| Compound | Space group | System | Functional | Result |
|---|---|---|---|---|
| ordered As$_{2}$Te$_{1.5}$S$_{1.5}$ | Cm, #8 | - | HSE06+D3 | calculated minimum direct energy gap 1.376 eV |
| ordered AuIn$_{0.5}$Ga$_{0.5}$S$_{2}$ | I$\bar{4}$2m, #121 | - | PBE0 | calculated minimum direct energy gap 1.108 eV |
| AuKSe$_{2}$ | P4/mbm, #127 | - | evGW0@r2SCAN | calculated minimum direct energy gap 2.470 eV |
| C$_{8}$H$_{6}$N$_{2}$O$_{2}$Se$_{4}$ | P$\bar{1}$, #2 | in the C$_{8}$H$_{6}$N$_{2}$O$_{2}$S$_{4}$ lattice | r2SCAN+D3(BJ) | calculated minimum direct energy gap 0.741 eV |
| Pb$_{3}$Ge$_{5}$Se$_{2}$Te$_{6}$ | Cm, #8 | - | DFT-HSE06 | calculated minimum direct energy gap 0.540 eV |
| NaYSn2O6 | P4/mmm | on the lattice of NaLaSn2O6 | r2SCAN+rVV10 | calculated minimum direct energy gap 2.948 eV |
| InNaSc$_{2}$Se$_{4}$ | P2/m, #10 | - | DFT-HSE06 | calculated minimum direct energy gap 0.853 eV; harmonic mean of the directional hole effective masses 0.210 m0 |
| C$_{16}$H$_{4}$F$_{6}$N$_{2}$S$_{2}$ | P$\bar{1}$, #2 | - | DFT-r2SCAN | calculated minimum direct energy gap 2.557 eV |